Calculated properties

compound & case & functional & remark & result \\
\hline
gas-phase formation of ZnClI and AlClI$_2$ from ZnCl$_2$ and AlI$_3$ via ligand exchange & - & r2SCAN-D4//ωB97X-D3(BJ) & not checked against measurements & reaction enthalpy ΔH$_r$ (298 K) -34.3 kJ mol⁻¹ \\
gas-phase silylation Ir(acac)(cod) + Si2H6 → Ir(SiH3)(cod) + SiH3OC(CH3)(CHC(CH3)(O)) & acac: acetylacetonate, cod: 1,5-cyclooctadiene & PW6B95-D3(BJ)//ωB97X-D3(BJ) & not checked against measurements & reaction enthalpy ΔH$_r$ (298 K) 114.1 kJ mol⁻¹ \\
gas-phase reaction CH3CH2OH + cyclo[CH2SiH2CH2SiH2] → CH3CH2OSiH2CH2SiH2CH3 & second reactant: a molecular model of a carbosilane ring of two Si; surface modeled: a low-k organosilicate & CCSD(T)//ωB97X-D3(BJ) & not checked against measurements & reaction enthalpy ΔH$_r$ (298 K) -181.7 kJ mol⁻¹ \\
the gas-phase reaction NiI2 + NH3 → NiI(NH2) + HI & - & r2SCAN-D4//PBE0-D3(BJ) & not checked against measurements & ΔrH(298 K) 111.9 kJ mol⁻¹ \\
gas-phase reaction MoCp2 + SiH3OH → MoH(OSiH3)Cp2 & second reactant: a molecular model of a lone silanol, in its smallest model; surface modeled: silica & PBE0-D3(BJ)//ωB97X-D3(BJ) & not checked against measurements & reaction enthalpy ΔH$_r$ (298 K) -102.4 kJ mol⁻¹ \\
gas-phase reaction Ca(NMe2)2 → CaH(NMe2) + MeN=CH2 & - & r2SCAN-D4//PBE0-D3(BJ) & not checked against measurements & ΔrH(298 K) 170.8 kJ mol⁻¹ \\
the gas-phase reaction ZnH(OtBu) → ZnH(OH) + Me2C=CH2 & - & ωB97M(2)//PBE0-D3(BJ) & not checked against measurements & ΔrH(298 K) 60.9 kJ mol⁻¹ \\
the gas-phase oxidative addition Ir(MeCp) + Si2H6 → Ir(MeCp)(SiH3)2 & - & CCSD(T)//ωB97X-D3(BJ) & the same calculation in ωB97M-V missed its lab check on transition metals' reaction enthalpies; strong spin-orbit coupling is left out & reaction enthalpy ΔH$_r$ (298 K) -365.3 kJ mol⁻¹ \\
gas-phase silylation Al(CH3CH(CH3)O)(CH3)2 + Si2H6 → Al(CH3CH(CH3)O)(SiH3)(CH3) + SiH3CH3 & - & ωB97M-V//ωB97X-D3(BJ) & not checked against measurements & reaction enthalpy ΔH$_r$ (298 K) 2.7 kJ mol⁻¹; Gibbs free energy of reaction at 100 °C and 1 bar 7.6 kJ mol⁻¹; Gibbs free energy of reaction at 200 °C and 1 bar 8.9 kJ mol⁻¹; Gibbs free energy of reaction at 300 °C and 1 bar 10.2 kJ mol⁻¹; Gibbs free energy of reaction at 400 °C and 1 bar 11.5 kJ mol⁻¹ \\
gas-phase formation of WO$_2$(CH$_3$)Cl and Al(CH$_3$)$_2$Cl from WO$_2$Cl$_2$ and Al(CH$_3$)$_3$ via ligand exchange & - & CCSD(T)//ωB97X-D3(BJ) & not checked against measurements & reaction enthalpy ΔH$_r$ (298 K) -56.3 kJ mol⁻¹ \\
the gas-phase protolysis Co(acac)2 + HCOOH → Co(HCOO)(acac) + Hacac & Hacac: acetylacetone (enol), acac: acetylacetonate & r2SCAN-D4//ωB97X-D3(BJ) & the same calculation in ωB97M-V missed its lab check on transition metals' reaction enthalpies & reaction enthalpy ΔH$_r$ (298 K) 39.0 kJ mol⁻¹ \\
gas-phase ligand exchange Rh(C2H4)2Cp + AlCl3 → Rh(C2H4)2Cl + AlCpCl2 & - & ωB97M-V//ωB97X-D3(BJ) & not checked against measurements & reaction enthalpy ΔH$_r$ (298 K) 142.1 kJ mol⁻¹; Gibbs free energy of reaction at 100 °C and 1 bar 133.2 kJ mol⁻¹; Gibbs free energy of reaction at 200 °C and 1 bar 130.9 kJ mol⁻¹; Gibbs free energy of reaction at 300 °C and 1 bar 128.6 kJ mol⁻¹; Gibbs free energy of reaction at 400 °C and 1 bar 126.3 kJ mol⁻¹ \\